{"formula": "CuAlAsCl", "sg": "R3m", "xc": "PBEsol+U", "average electron effective mass [m_0]": 0.21}
{"formula": "orthorhombic ordered Hf0.75Ti0.25O2", "sg": "No. 21", "case": "-1% biaxial strain in the (001) plane", "xc": "LDA+U", "average electron effective mass [m_0]": 0.84}
{"formula": "ZrSSe", "case": "nanosheet", "xc": "PBEsol", "average electron effective mass [m_0]": 0.40}
{"formula": "rhombohedral Y2Sc2GaN5", "sg": "No. 160", "xc": "r2SCAN", "average electron effective mass [m_0]": 0.31}
{"formula": "GaAl5PAs5", "sg": "Cm", "case": "on the lattice of InAl5PAs5", "xc": "r²SCAN+D4", "remark": "doubtful", "average electron effective mass [m_0]": 0.33}
{"formula": "orthorhombic TlGaTi2S6", "sg": "No. 25", "xc": "RPBE", "remark": "doubtful: the gap is so narrow that the bands may be inverted", "average electron effective mass [m_0]": 0.84}
{"formula": "CaNb2O6", "sg": "Pbcn", "xc": "LDA", "remark": "doubtful", "average electron effective mass [m_0]": 4.09}
{"formula": "rhombohedral ScB4N5", "sg": "No. 160", "xc": "PBEsol", "average electron effective mass [m_0]": 2.70}
{"formula": "monoclinic ordered Ta0.5Nb0.5VO5", "sg": "No. 6", "case": "-1% uniaxial strain along [010]", "xc": "revPBE", "average electron effective mass [m_0]": 2.07}
{"formula": "monoclinic ordered Ga1.5Al0.5O3", "sg": "No. 8", "case": "+2% uniaxial strain along [010]", "xc": "PBEsol", "average electron effective mass [m_0]": 0.27}
{"formula": "rhombohedral Zn3InAlO6", "sg": "No. 160", "xc": "PBEsol", "remark": "doubtful: the gap is so narrow that the bands may be inverted", "average electron effective mass [m_0]": 0.14}
{"formula": "trigonal Hf3S4Se2", "sg": "No. 164", "case": "P-3m1 order with 33% unlike pairs", "xc": "optB86b-vdW", "average electron effective mass [m_0]": 0.55}